DFT results

According to HSE06 on r2SCAN geometries, InP (space group F-43m) doped with 7.3×10²⁰ cm⁻³ Be occupying 3.7% of the In sublattice (neutral dopant repeated periodically, cell clamped at the dopant-free r2SCAN+rVV10 lattice, SO coupling ignored) (remark: this method missed its lab check) has a calculated doping-induced band gap change between the host-like band edges of -0.010 eV.

At the r²SCAN level, Si (Fd-3m) with Sn on 3.12% of the Si sites (1.5×10²¹ cm⁻³) (periodic array of neutral dopants, at the undoped r2SCAN lattice, no spin-orbit coupling) (remark: the same calculation in HSE06 missed its lab check) shows a calculated doping-induced band gap change between the host-like band edges of -0.063 eV.